Calculated properties

With r2SCAN with spin–orbit coupling, we obtain for Ba3Sr2Si2N6 [#15] an intrinsic Seebeck coefficient along the direction of highest electrical conductivity at 900 K of -555 uV/K, a thermoelectric power of the undoped crystal along its second-best conducting axis at 900 K of -730 uV/K and a thermopower S at 900 K (undoped, direction of third-highest electrical conductivity) of -697 uV/K.